{"compound": "Ir4B", "space_group": "No. 6", "method": "DFT (r2SCAN)", "total magnetic moment per atom [μB per atom]": 0.00}
{"compound": "CaMgGe", "space_group": "No. 62", "method": "DFT (r2SCAN)", "total magnetic moment per atom [μB per atom]": 0.00}
{"compound": "Nb3Mn3ZnSi2", "space_group": "P-6", "method": "DFT (r2SCAN)", "total magnetic moment per atom [μB per atom]": 0.92}
{"compound": "Sr3SnOSe4", "space_group": "Pca21", "method": "DFT (r2SCAN)", "total magnetic moment per atom [μB per atom]": 0.00}
{"compound": "MgCd3Te4", "space_group": "P-43m", "method": "r2SCAN+rVV10", "total magnetic moment per atom [μB per atom]": 0.00}
{"compound": "AgNi2N4F5", "space_group": "No. 139", "method": "r2SCAN+rVV10", "total magnetic moment per atom [μB per atom]": 0.00}
{"compound": "Mo2S5", "space_group": "No. 12", "method": "r2SCAN+rVV10", "total magnetic moment per atom [μB per atom]": 0.00}
{"compound": "NiFe2Cl6", "space_group": "No. 4", "method": "r2SCAN+U+rVV10", "remark": "the magnetic order is undecided", "total magnetic moment per atom [μB per atom]": 1.11}
{"compound": "LaGeNbSe5", "space_group": "No. 129", "method": "r2SCAN+rVV10", "total magnetic moment per atom [μB per atom]": 0.00}
{"compound": "Y2Ge3N4", "space_group": "No. 17", "method": "DFT (r2SCAN)", "total magnetic moment per atom [μB per atom]": 0.00}
{"compound": "Nb10V14GaSn7H2", "space_group": "No. 25", "method": "DFT (r2SCAN)", "total magnetic moment per atom [μB per atom]": 0.00}
{"compound": "HgPd3Te4", "space_group": "No. 12", "method": "r2SCAN+rVV10", "total magnetic moment per atom [μB per atom]": 0.00}
{"compound": "Be2AlO2N", "space_group": "R3m", "method": "DFT (r2SCAN)", "total magnetic moment per atom [μB per atom]": 0.00}
{"compound": "Co2MnO3", "space_group": "No. 44", "method": "r2SCAN+U", "total magnetic moment per atom [μB per atom]": 0.17}
{"compound": "CuNi3O4", "space_group": "No. 139", "method": "hybrid DFT (HSE06)", "total magnetic moment per atom [μB per atom]": 0.00}
{"compound": "Sr2Sc2O5", "space_group": "No. 46", "method": "DFT (r2SCAN)", "total magnetic moment per atom [μB per atom]": 0.00}